First-principles data

- GeHfN2O (space group Cm, #8): DFT (r2SCAN) mean distance from the Hf site to its 4 nearest neighbours 1.999 Å